First-principles data

Calculations on Sc4Ga13 [Cmmm] with r2SCAN yield a net magnetic moment μ of 0.00 μB per atom.
With r2SCAN, we obtain for YAlO3 [Pmc2_1] a net magnetic moment μ of 0.00 μB per atom.
With PBE, we obtain for Tl2Lu2CdTe5 [P3m1] a net magnetic moment μ of 0.00 μB per atom.
With r2SCAN+rVV10, we obtain for CdP2 [Pna2_1] a net magnetic moment μ of 0.00 μB per atom.
With r2SCAN, we obtain for HfCu2P2 [P-3m1] a net magnetic moment μ of 0.00 μB per atom.
Calculations on BaCo2O4 [P2_1/m] with r2SCAN+U yield a net magnetic moment μ of 0.00 μB per atom.
Calculations on IrGa3 [Pnma] with r2SCAN yield a net magnetic moment μ of 0.00 μB per atom.
Calculations on KMgI3 [P6_3/mmc] with r2SCAN+rVV10 yield a net magnetic moment μ of 0.00 μB per atom.